Relaxed structures from a DFT study of Cu on Ga's site next to Se on As's site in GaAs (F-43m)

They can include metastable forms and reference structures, such as a clean host or a free molecule. Learned potentials proposed many of the starting structures, and made any amorphous part.

A periodic cell (As127CuGa127Se, charge -1), relaxed in DD-r2SCAN (8.6% exact exchange):
256
Lattice="-11.3151 11.3151 11.3151 11.3151 -11.3151 11.3151 11.3151 11.3151 -11.3151" pbc="T T T"
Cu 11.304 11.305 -11.305
Ga 11.363 8.524 -8.524
Ga 8.523 11.364 -8.524
As 7.077 7.078 -7.078
As 12.726 7.074 -7.074
As 9.905 9.905 -7.096
As 7.073 12.727 -7.074
Ga 5.665 5.666 -5.665
Ga 11.323 5.661 -5.661
Ga 8.5 8.501 -5.676
Ga 14.146 8.479 -5.661
Ga 5.66 11.323 -5.661
Ga 11.312 11.312 -5.676
Ga 8.479 14.147 -5.661
As 7.077 4.248 -4.248
As 12.73 4.241 -4.241
As 18.39 4.236 -4.236
As 4.247 7.077 -4.248
As 9.901 7.076 -4.25
As 7.075 9.902 -4.25
As 12.728 9.9 -4.25
As 4.241 12.73 -4.241
As 9.899 12.729 -4.25
As 4.235 18.39 -4.236
Ga 5.67 2.832 -2.831
Ga 11.319 2.827 -2.827
Ga 16.985 2.813 -2.813
Ga 2.831 5.67 -2.831
Ga 8.492 5.663 -2.833
Ga 14.147 5.652 -2.825
Ga 5.662 8.493 -2.833
Ga 11.317 8.487 -2.834
Ga 2.826 11.319 -2.827
Ga 8.486 11.318 -2.834
Ga 5.652 14.148 -2.825
Ga 2.812 16.986 -2.813
Se 1.413 1.413 -1.413
As 7.073 1.414 -1.413
As 12.732 1.413 -1.412
As 18.405 1.409 -1.409
As 9.902 4.244 -1.415
As 15.561 4.24 -1.412
As 4.251 4.252 -1.426
As 1.413 7.074 -1.413
As 7.074 7.075 -1.417
As 12.729 7.072 -1.415
As 4.244 9.902 -1.415
As 9.9 9.901 -1.417
As 1.412 12.733 -1.412
As 7.071 12.73 -1.415
As 4.239 15.562 -1.412
As 1.408 18.406 -1.409
Ga 5.65 0.002 -0.002
Ga 11.317 0 0.001
Ga 16.991 -0.003 0.003
Ga 8.487 2.83 -0.001
Ga 14.149 2.827 0.005
Ga 2.858 2.859 0.017
Ga 0.002 5.651 -0.002
Ga 5.662 5.663 0.001
Ga 11.317 5.658 0.001
Ga 16.969 5.657 0.008
Ga 2.829 8.488 -0.001
Ga 8.488 8.489 0
Ga -0.001 11.317 0.001
Ga 5.658 11.317 0.001
Ga 2.826 14.15 0.005
Ga -0.003 16.991 0.003
Ga 5.657 16.969 0.008
Ga 19.817 2.787 0.065
Ga 2.787 19.817 0.065
As 1.367 -1.357 1.357
As 7.064 -1.416 1.416
As 12.732 -1.414 1.414
As 18.411 -1.41 1.41
As -1.357 1.368 1.357
As 4.221 1.39 1.419
As 9.899 1.412 1.414
As 15.564 1.413 1.416
As 1.39 4.221 1.419
As 7.068 4.239 1.414
As 12.73 4.244 1.417
As 18.378 4.25 1.416
As -1.417 7.065 1.416
As 4.238 7.068 1.413
As 9.9 7.072 1.416
As 1.411 9.9 1.414
As 7.071 9.9 1.416
As -1.415 12.733 1.414
As 4.244 12.731 1.417
As 1.413 15.565 1.415
As -1.41 18.411 1.41
As 4.249 18.379 1.416
Ga 5.65 -2.836 2.836
Ga 11.314 -2.826 2.827
Ga 16.991 -2.814 2.814
Ga 2.787 -0.065 2.813
Ga 8.48 -0.002 2.827
Ga 14.149 0.003 2.828
Ga -0.066 2.787 2.813
Ga 5.641 2.82 2.818
Ga 11.314 2.826 2.827
Ga 16.975 2.832 2.836
Ga 2.82 5.641 2.818
Ga -2.836 5.651 2.836
Ga 8.482 5.654 2.828
Ga 14.141 5.663 2.836
Ga -0.003 8.481 2.827
Ga 5.654 8.483 2.828
Ga 11.312 8.488 2.834
Ga -2.827 11.315 2.827
Ga 2.826 11.315 2.827
Ga 8.487 11.313 2.834
Ga 0.002 14.15 2.828
Ga 5.662 14.142 2.836
Ga -2.815 16.991 2.814
Ga 2.831 16.976 2.836
As 7.074 -4.247 4.247
As 12.731 -4.24 4.241
As 9.899 -1.415 4.244
As 15.564 -1.413 4.239
As 1.408 1.409 4.225
As 7.063 1.412 4.239
As 12.73 1.415 4.244
As 4.235 4.236 4.24
As 9.899 4.238 4.239
As 15.554 4.246 4.248
As -4.247 7.075 4.247
As 1.411 7.064 4.239
As 7.068 7.068 4.24
As -1.415 9.899 4.244
As 4.237 9.899 4.239
As -4.241 12.732 4.241
As 1.414 12.731 4.244
As -1.414 15.565 4.239
As 4.245 15.554 4.248
As 4.249 -1.416 4.252
As -1.416 4.25 4.252
As 12.726 7.077 4.252
As 9.899 9.899 4.251
As 7.076 12.727 4.252
Ga 2.812 2.813 5.644
Ga 5.662 -5.664 5.664
Ga 11.314 -5.652 5.653
Ga 8.487 -2.832 5.661
Ga 14.148 -2.822 5.652
Ga 5.657 -0.008 5.661
Ga 11.313 0.002 5.657
Ga 8.479 2.827 5.653
Ga 14.14 2.833 5.663
Ga -5.664 5.662 5.664
Ga -0.008 5.657 5.661
Ga 5.651 5.651 5.653
Ga 11.307 5.654 5.658
Ga -2.833 8.487 5.661
Ga 2.826 8.479 5.653
Ga 8.479 8.479 5.664
Ga -5.653 11.314 5.653
Ga 0.002 11.314 5.657
Ga 5.654 11.307 5.658
Ga -2.823 14.148 5.652
Ga 2.832 14.141 5.663
As 12.741 -7.063 7.063
As 4.245 -4.248 7.076
As 9.901 -4.247 7.076
As 7.076 -1.416 7.077
As 12.73 -1.413 7.071
As 4.239 1.412 7.068
As 9.898 1.416 7.071
As -4.248 4.246 7.076
As 1.412 4.24 7.068
As 7.067 4.239 7.069
As 12.727 4.247 7.076
As -1.416 7.077 7.077
As 4.239 7.068 7.069
As 9.899 7.064 7.066
As -4.247 9.902 7.076
As 1.415 9.898 7.071
As 7.063 9.899 7.066
As 12.705 9.897 7.094
As -7.064 12.742 7.063
As -1.413 12.73 7.071
As 4.246 12.727 7.076
As 9.896 12.705 7.094
Ga 11.297 -8.456 8.456
Ga 8.497 -5.674 8.495
Ga 5.662 -2.836 8.488
Ga 11.315 -2.827 8.485
Ga 2.826 -0.005 8.48
Ga 8.487 0 8.489
Ga -0.006 2.827 8.48
Ga 5.652 2.826 8.482
Ga 11.309 2.835 8.488
Ga -2.836 5.663 8.488
Ga 2.825 5.652 8.482
Ga 8.479 5.661 8.483
Ga -5.674 8.497 8.495
Ga -0.001 8.488 8.489
Ga 5.66 8.479 8.483
Ga 11.25 8.502 8.528
Ga -8.457 11.298 8.456
Ga -2.828 11.316 8.485
Ga 2.834 11.31 8.488
Ga 8.502 11.25 8.528
As 9.896 -7.094 9.925
As 7.076 -4.251 9.904
As 4.244 -1.417 9.899
As 9.901 -1.415 9.903
As 1.412 1.413 9.897
As 7.071 1.416 9.9
As -1.417 4.244 9.899
As 4.241 4.241 9.9
As 9.899 4.25 9.902
As -4.252 7.077 9.904
As 1.415 7.072 9.9
As 7.074 7.074 9.903
As -7.094 9.897 9.925
As -1.416 9.901 9.903
As 4.249 9.9 9.902
As 9.958 9.958 9.947
Ga 2.826 -2.827 11.315
Ga 8.487 -2.834 11.317
Ga -0.001 0 11.313
Ga 5.658 -0.001 11.313
Ga -2.828 2.826 11.315
Ga 2.826 2.827 11.311
Ga 8.486 2.835 11.312
Ga -0.002 5.658 11.313
Ga 5.66 5.661 11.307
Ga -2.835 8.488 11.317
Ga 2.834 8.487 11.313
Ga 8.523 8.524 11.266
As 4.237 -4.238 12.731
As 1.411 -1.414 12.73
As 7.071 -1.416 12.73
As -1.414 1.412 12.73
As 4.244 1.415 12.728
As -4.239 4.238 12.731
As 1.415 4.244 12.728
As 7.075 4.25 12.728
As -1.416 7.072 12.73
As 4.249 7.076 12.728
Ga 5.654 -2.828 14.147
Ga 2.829 0.001 14.143
Ga 0 2.83 14.143
Ga 5.662 2.833 14.137
Ga -2.828 5.654 14.147
Ga 2.833 5.663 14.137
As 4.238 -1.413 15.562
As 1.413 1.414 15.557
As -1.414 4.239 15.562
As 4.247 4.248 15.553
Ga 2.82 -2.818 16.989
Ga 0.002 0.002 16.98
Ga -2.818 2.82 16.989
Ga 2.831 2.832 16.96

A periodic cell (As127CuGa127Se, net moment 1 μB), relaxed in r2SCAN:
256
Lattice="-11.3357 11.3357 11.3357 11.3357 -11.3357 11.3357 11.3357 11.3357 -11.3357" pbc="T T T"
As 9.964 12.674 -9.962
Ga 11.369 8.532 -8.52
Ga 8.521 11.342 -8.521
As 7.086 7.089 -7.086
As 12.751 7.088 -7.082
As 9.918 9.915 -7.087
As 7.087 12.747 -7.087
Ga 5.672 5.672 -5.672
Ga 11.338 5.671 -5.668
Ga 8.505 8.506 -5.67
Ga 14.173 8.496 -5.665
Ga 5.668 11.335 -5.669
Ga 11.333 11.331 -5.673
Ga 8.501 14.164 -5.671
As 7.092 4.255 -4.256
As 4.253 7.088 -4.254
As 9.919 7.086 -4.251
As 9.918 12.75 -4.25
As 12.752 4.251 -4.25
As 7.084 9.919 -4.25
As 4.249 12.755 -4.249
Ga 5.687 2.836 -2.838
Ga 11.338 2.833 -2.834
Ga 2.836 5.678 -2.836
Ga 8.507 5.67 -2.834
Ga 14.17 5.665 -2.832
Ga 5.668 8.505 -2.833
Ga 11.337 8.502 -2.835
Ga 2.831 11.338 -2.832
Ga 8.499 11.337 -2.834
Ga 5.662 14.174 -2.832
Ga 2.821 17.022 -2.821
As 7.092 1.416 -1.418
As 12.753 1.415 -1.417
As 15.586 4.246 -1.416
As 4.264 4.258 -1.432
As 9.921 4.251 -1.416
As 1.416 7.084 -1.416
As 7.086 7.086 -1.418
As 12.753 7.084 -1.416
As 4.249 9.919 -1.416
As 9.917 9.919 -1.417
As 1.415 12.757 -1.416
As 7.08 12.755 -1.416
As 4.244 15.596 -1.415
As 1.403 18.45 -1.404
Ga 5.673 0.005 0
Ga 11.337 -0.001 0
Ga 8.506 2.835 0.001
Ga 14.17 2.832 0.004
Ga 19.86 2.773 0.018
Ga 2.878 2.865 0.019
Ga 0.003 5.661 -0.003
Ga 5.674 5.672 0.003
Ga 11.337 5.669 0.001
Ga 17.01 5.654 0
Ga 2.833 8.502 0.001
Ga 8.502 8.503 0.001
Ga 0 11.337 0
Ga 5.665 11.338 0.002
Ga 2.83 14.176 0.004
Ga -0.007 17.021 0.007
Ga 2.789 19.876 0.045
Cu -0.002 22.626 0.001
As 7.083 -1.418 1.419
As 12.753 -1.417 1.418
As 1.37 -1.338 1.41
As 4.24 1.395 1.424
As 9.919 1.416 1.419
As 15.586 1.415 1.418
As 1.401 4.229 1.415
As 7.085 4.247 1.417
As 18.431 4.232 1.413
As 12.752 4.252 1.42
As -1.417 7.076 1.417
As 4.247 7.079 1.415
As 9.918 7.085 1.418
As 1.413 9.917 1.415
As 7.082 9.918 1.417
As -1.416 12.756 1.416
As 4.249 12.755 1.418
As 9.916 12.752 1.416
As 1.414 15.595 1.417
As -1.416 18.448 1.415
Ga 5.667 -2.837 2.84
Ga 11.334 -2.832 2.833
Ga 17.006 -2.83 2.83
Ga 2.826 -0.048 2.845
Ga 8.501 -0.001 2.835
Ga 14.169 0.002 2.837
Ga -0.019 2.774 2.813
Ga 5.662 2.83 2.829
Ga 11.336 2.836 2.838
Ga 17.006 2.828 2.835
Ga -2.832 5.652 2.831
Ga 2.832 5.653 2.827
Ga 8.501 5.667 2.834
Ga 14.17 5.67 2.837
Ga -0.002 8.496 2.832
Ga 5.664 8.499 2.833
Ga 11.335 8.503 2.835
Ga -2.831 11.335 2.83
Ga 2.828 11.337 2.83
Ga 8.5 11.335 2.834
Ga 0.001 14.176 2.833
Ga 5.668 14.171 2.836
Ga -2.824 17.021 2.824
Ga 2.832 17.01 2.838
As 12.753 -4.25 4.249
As -1.413 4.232 4.241
As -4.249 7.078 4.249
As 1.414 7.074 4.244
As 7.081 7.082 4.247
As -1.417 9.916 4.249
As 4.241 9.916 4.242
As -4.246 12.756 4.246
As 1.415 12.755 4.249
As -1.416 15.595 4.246
As 7.088 -4.254 4.254
As 4.269 -1.421 4.271
As 9.918 -1.418 4.254
As 15.585 -1.417 4.252
As 1.424 1.406 4.252
As 7.082 1.416 4.25
As 12.751 1.419 4.255
As 4.248 4.244 4.251
As 9.918 4.255 4.255
As 15.586 4.251 4.253
As 12.751 7.09 4.257
As 9.916 9.918 4.252
As 7.085 12.752 4.253
As 4.25 15.587 4.252
Ga 5.669 -5.671 5.67
Ga 8.502 -2.836 5.671
Ga 14.168 -2.831 5.667
Ga 5.677 -0.003 5.68
Ga 11.333 0.002 5.67
Ga 2.831 2.826 5.669
Ga 8.499 2.835 5.667
Ga 14.167 2.838 5.673
Ga -5.67 5.669 5.669
Ga 0 5.655 5.661
Ga 5.665 5.665 5.666
Ga 11.332 5.676 5.676
Ga -2.833 8.497 5.666
Ga 2.831 8.495 5.662
Ga 8.495 8.499 5.668
Ga -5.658 11.332 5.658
Ga 0.001 11.335 5.665
Ga 5.655 11.333 5.659
Ga -2.827 14.174 5.662
Ga 2.832 14.17 5.668
As 4.254 -4.255 7.09
As 9.92 -4.256 7.088
As 1.418 -1.419 7.085
As 7.093 -1.419 7.094
As 12.751 -1.416 7.086
As 4.253 1.416 7.088
As 9.917 1.42 7.086
As 1.415 4.247 7.086
As -4.253 4.251 7.085
As 7.083 4.251 7.085
As 12.75 4.26 7.092
As -7.09 7.09 7.09
As -1.417 7.079 7.08
As 4.245 7.08 7.081
As 9.915 7.096 7.093
As -4.251 9.918 7.085
As 1.416 9.915 7.081
As 7.064 9.914 7.066
As 12.732 9.924 7.099
As 9.912 12.731 7.095
As -7.07 12.769 7.07
As -1.415 12.754 7.082
As 4.247 12.751 7.082
As 7.085 15.58 7.087
Ga 8.508 -5.683 8.504
Ga 5.673 -2.841 8.504
Ga 11.335 -2.834 8.502
Ga 2.835 -0.004 8.501
Ga 8.506 0.001 8.507
Ga -0.004 2.832 8.501
Ga 5.667 2.834 8.504
Ga 11.332 2.84 8.505
Ga -2.838 5.67 8.501
Ga 2.832 5.665 8.501
Ga 8.497 5.674 8.503
Ga -5.677 8.51 8.505
Ga 0.001 8.498 8.498
Ga 5.665 8.496 8.498
Ga 11.289 8.539 8.545
Ga -8.457 11.318 8.457
Ga -2.829 11.335 8.498
Ga 2.834 11.332 8.501
Ga 8.491 11.287 8.509
Ga 5.667 14.161 8.505
As 9.921 -7.107 9.934
As 7.092 -4.261 9.921
As 4.255 -1.42 9.919
As 9.92 -1.418 9.922
As 1.416 1.415 9.918
As 7.087 1.419 9.92
As -1.42 4.252 9.919
As 4.25 4.251 9.919
As 9.918 4.26 9.921
As -4.257 7.091 9.92
As 1.416 7.084 9.918
As 7.082 7.088 9.92
As -7.099 9.924 9.939
As -1.416 9.917 9.917
As 4.251 9.917 9.917
Se -9.919 12.749 9.919
As 7.084 12.742 9.911
As 9.927 9.997 9.965
Ga 2.837 -2.838 11.334
Ga 8.504 -2.839 11.337
Ga -0.001 -0.001 11.334
Ga 5.67 -0.001 11.334
Ga -2.838 2.836 11.335
Ga 2.833 2.833 11.333
Ga 8.503 2.84 11.335
Ga -5.677 5.677 11.339
Ga -0.002 5.669 11.334
Ga 5.668 5.671 11.332
Ga -2.835 8.503 11.336
Ga 2.835 8.502 11.334
Ga 8.52 8.532 11.301
Ga 5.673 11.33 11.338
As 4.255 -4.257 12.753
As 1.418 -1.419 12.752
As 7.086 -1.419 12.753
As 4.254 1.418 12.75
As -4.255 4.255 12.753
As 1.416 4.251 12.75
As 7.089 4.259 12.751
As -7.094 7.097 12.755
As -1.418 7.085 12.753
As 4.251 7.086 12.752
As 7.087 9.915 12.753
Ga 5.67 -2.838 14.169
Ga 2.838 -0.001 14.164
Ga -0.001 2.835 14.165
Ga 5.674 2.838 14.163
Ga -2.835 5.667 14.17
Ga 2.834 5.671 14.164
As 4.25 -1.418 15.587
As 1.418 1.416 15.579
As -1.417 4.247 15.586
As 4.256 4.256 15.579
Ga 2.83 -2.826 17.012
Ga 0 0.005 16.998
Ga -2.829 2.83 17.009
Ga 2.837 2.836 16.984
Ga -0.003 5.672 16.996
As 1.432 4.258 18.407
Ga -0.019 2.865 19.792

A periodic cell (As127CuGa127Se, charge -1), relaxed in r2SCAN:
256
Lattice="-11.3357 11.3357 11.3357 11.3357 -11.3357 11.3357 11.3357 11.3357 -11.3357" pbc="T T T"
Cu 11.325 11.325 -11.325
Ga 11.383 8.54 -8.539
Ga 8.539 11.384 -8.539
As 7.09 7.091 -7.091
As 12.75 7.088 -7.087
As 9.923 9.924 -7.109
As 7.087 12.75 -7.087
Ga 5.675 5.676 -5.676
Ga 11.343 5.672 -5.671
Ga 8.516 8.516 -5.686
Ga 14.172 8.495 -5.671
Ga 5.671 11.344 -5.671
Ga 11.332 11.333 -5.686
Ga 8.494 14.173 -5.671
As 7.09 4.256 -4.256
As 4.255 7.09 -4.256
As 9.92 7.089 -4.258
As 7.088 9.92 -4.258
As 12.751 9.918 -4.258
As 9.917 12.752 -4.258
As 12.753 4.249 -4.249
As 18.423 4.243 -4.243
As 4.249 12.754 -4.249
As 4.243 18.424 -4.243
Ga 5.681 2.837 -2.837
Ga 11.34 2.832 -2.832
Ga 17.017 2.818 -2.818
Ga 2.836 5.681 -2.837
Ga 8.508 5.673 -2.838
Ga 14.173 5.662 -2.83
Ga 5.673 8.509 -2.838
Ga 11.338 8.503 -2.839
Ga 2.832 11.34 -2.832
Ga 8.502 11.339 -2.839
Ga 5.662 14.174 -2.83
Ga 2.817 17.017 -2.818
Se 1.409 1.41 -1.409
As 7.086 1.416 -1.416
As 12.756 1.415 -1.415
As 18.439 1.411 -1.411
As 15.59 4.247 -1.415
As 4.259 4.259 -1.429
As 9.92 4.252 -1.418
As 1.416 7.087 -1.416
As 7.087 7.088 -1.419
As 12.753 7.084 -1.418
As 4.251 9.921 -1.418
As 9.918 9.919 -1.42
As 1.415 12.756 -1.415
As 7.084 12.753 -1.418
As 4.246 15.591 -1.415
As 1.41 18.44 -1.411
Ga 5.66 0.002 -0.002
Ga 11.337 0 0.001
Ga 17.022 -0.003 0.003
Ga 8.503 2.835 -0.001
Ga 14.175 2.832 0.005
Ga 2.863 2.864 0.017
Ga 0.002 5.661 -0.002
Ga 5.672 5.673 0.001
Ga 11.337 5.669 0.001
Ga 17 5.667 0.008
Ga 2.835 8.503 -0.001
Ga 8.504 8.504 0
Ga -0.001 11.338 0.001
Ga 5.668 11.338 0.001
Ga 2.831 14.176 0.005
Ga -0.003 17.022 0.003
Ga 5.667 17.001 0.008
Ga 19.853 2.792 0.065
Ga 2.791 19.854 0.065
As 1.366 -1.356 1.356
As 7.077 -1.419 1.419
As 12.755 -1.417 1.417
As 18.445 -1.412 1.412
As -1.357 1.367 1.356
As 4.228 1.392 1.421
As 9.917 1.415 1.416
As 15.593 1.416 1.418
As 1.392 4.229 1.421
As 7.08 4.247 1.416
As 12.754 4.252 1.42
As 18.412 4.257 1.419
As -1.419 7.077 1.419
As 4.246 7.081 1.416
As 9.918 7.085 1.419
As 1.414 9.918 1.416
As 7.084 9.918 1.419
As -1.417 12.756 1.417
As 4.252 12.754 1.42
As 1.416 15.593 1.418
As -1.413 18.445 1.412
As 4.256 18.413 1.419
Ga 5.661 -2.841 2.841
Ga 11.335 -2.832 2.832
Ga 17.022 -2.819 2.819
Ga 2.791 -0.065 2.818
Ga 8.496 -0.002 2.832
Ga 14.175 0.003 2.833
Ga -0.065 2.792 2.818
Ga 5.651 2.826 2.823
Ga 11.335 2.832 2.832
Ga 17.006 2.837 2.841
Ga -2.841 5.661 2.841
Ga 2.825 5.652 2.823
Ga 8.498 5.665 2.833
Ga 14.167 5.673 2.841
Ga -0.003 8.496 2.832
Ga 5.664 8.498 2.833
Ga 11.333 8.503 2.84
Ga -2.832 11.336 2.832
Ga 2.831 11.335 2.832
Ga 8.503 11.334 2.84
Ga 0.002 14.175 2.833
Ga 5.673 14.168 2.841
Ga -2.82 17.022 2.819
Ga 2.837 17.007 2.841
As 12.755 -4.248 4.248
As 15.593 -1.415 4.247
As 1.41 1.411 4.232
As 7.076 1.414 4.246
As 4.243 4.243 4.248
As 9.917 4.246 4.246
As 1.414 7.076 4.246
As 7.08 7.081 4.248
As 4.245 9.917 4.246
As -4.249 12.755 4.248
As -1.416 15.593 4.247
As 7.087 -4.255 4.255
As 4.256 -1.418 4.259
As 9.917 -1.417 4.251
As 12.753 1.418 4.251
As -1.419 4.257 4.259
As 15.582 4.254 4.256
As -4.255 7.088 4.255
As 12.749 7.09 4.26
As -1.418 9.917 4.251
As 9.917 9.917 4.259
As 7.089 12.75 4.26
As 1.417 12.754 4.251
As 4.253 15.583 4.256
Ga 5.672 -5.674 5.674
Ga 11.335 -5.663 5.663
Ga 8.502 -2.837 5.671
Ga 14.173 -2.827 5.663
Ga 5.667 -0.008 5.671
Ga 11.334 0.002 5.667
Ga 2.817 2.818 5.654
Ga 8.494 2.832 5.663
Ga 14.166 2.838 5.673
Ga -5.675 5.673 5.674
Ga -0.008 5.667 5.671
Ga 5.661 5.662 5.663
Ga 11.327 5.665 5.669
Ga -2.838 8.503 5.671
Ga 2.831 8.495 5.663
Ga 8.494 8.495 5.674
Ga -5.664 11.335 5.663
Ga 0.002 11.334 5.667
Ga 5.664 11.328 5.669
Ga -2.828 14.174 5.662
Ga 2.838 14.166 5.673
As 12.765 -7.076 7.077
As 4.253 -4.255 7.089
As 9.919 -4.255 7.089
As 7.089 -1.419 7.09
As 12.753 -1.415 7.084
As 4.246 1.415 7.081
As 9.916 1.418 7.084
As 1.414 4.247 7.081
As 7.08 4.247 7.082
As -4.256 4.254 7.089
As 12.75 4.255 7.089
As -1.419 7.089 7.09
As 4.247 7.08 7.082
As 9.917 7.077 7.079
As -4.255 9.92 7.089
As 1.418 9.916 7.084
As 7.077 9.917 7.079
As 12.727 9.914 7.107
As 9.914 12.728 7.107
As -7.077 12.765 7.077
As -1.416 12.753 7.084
As 4.254 12.75 7.089
Ga 11.318 -8.472 8.472
Ga 8.512 -5.684 8.51
Ga 5.673 -2.841 8.504
Ga 11.336 -2.832 8.501
Ga 2.831 -0.005 8.496
Ga 8.503 0 8.504
Ga -0.006 2.832 8.496
Ga 5.662 2.831 8.498
Ga 11.33 2.84 8.504
Ga -2.841 5.673 8.504
Ga 2.83 5.662 8.498
Ga 8.494 5.671 8.499
Ga -5.685 8.513 8.51
Ga -0.001 8.503 8.504
Ga 5.67 8.495 8.499
Ga 11.27 8.518 8.544
Ga -8.473 11.319 8.472
Ga -2.833 11.337 8.501
Ga 2.839 11.331 8.504
Ga 8.518 11.271 8.544
As 9.914 -7.107 9.944
As 7.089 -4.259 9.922
As 4.252 -1.419 9.917
As 9.919 -1.418 9.921
As 1.415 1.415 9.915
As 7.084 1.418 9.918
As 4.249 4.249 9.918
As -1.42 4.252 9.917
As 9.917 4.258 9.92
As -4.26 7.09 9.922
As 1.418 7.085 9.918
As 7.087 7.088 9.921
As -7.108 9.914 9.944
As -1.418 9.92 9.921
As 4.257 9.918 9.92
As 9.979 9.98 9.969
Ga 2.831 -2.832 11.336
Ga 8.503 -2.839 11.338
Ga -0.001 0 11.334
Ga 5.668 -0.001 11.334
Ga -2.833 2.832 11.336
Ga 2.832 2.832 11.331
Ga 8.502 2.84 11.333
Ga -0.002 5.669 11.334
Ga 5.671 5.672 11.328
Ga -2.84 8.503 11.338
Ga 2.839 8.503 11.333
Ga 8.539 8.54 11.288
As 4.245 -4.246 12.754
As 1.414 -1.416 12.754
As 7.084 -1.418 12.753
As -1.417 1.415 12.754
As 4.251 1.418 12.751
As -4.247 4.246 12.754
As 1.417 4.252 12.751
As 7.088 4.258 12.751
As -1.419 7.085 12.753
As 4.257 7.089 12.751
Ga 5.664 -2.833 14.173
Ga 2.835 0.001 14.168
Ga 0 2.835 14.168
Ga 5.673 2.838 14.163
Ga -2.833 5.665 14.173
Ga 2.838 5.673 14.163
As 4.246 -1.416 15.591
As 1.416 1.416 15.585
As -1.416 4.247 15.591
As 4.255 4.256 15.581
Ga 2.825 -2.823 17.02
Ga 0.002 0.002 17.011
Ga -2.823 2.826 17.02
Ga 2.836 2.837 16.991
